When the dissociation of adsorbed SiH4 into adsorbed SiH3 and H on Si-precovered Ru(0001) (11.8 Si atoms per nm²) (cell cross-section 1.02 nm^2) is calculated with harmonic transition-state theory on optB88-vdW//rev-vdW-DF2 (remark: the same calculation in rev-vdW-DF2 missed its lab check on clean surfaces' barriers; an adsorbed state may be short-lived; the layer has a lower arrangement that the search missed), the log10 of the forward rate constant in s⁻¹ at 200 °C is 8.8, the log10 of the forward rate constant in s⁻¹ at 300 °C is 9.3 and the log10 of the forward rate constant in s⁻¹ at 400 °C is 9.6.

We ran harmonic transition-state theory on rev-vdW-DF2 on the decomposition of surface-bound SiN(CH3)2 to surface-bound N(CH3)2 and silicon adatom on Mo(321) (remark: this method missed its lab check on barriers) and found that its log10 of the forward rate constant in s⁻¹ at 200 °C is 8.9, its log10 of the forward rate constant in s⁻¹ at 300 °C is 9.7, its log10 of the forward rate constant in s⁻¹ at 400 °C is 10.2 and its log10 of the reverse rate constant in s⁻¹ at 300 °C, per site at unit coverages is 1.9.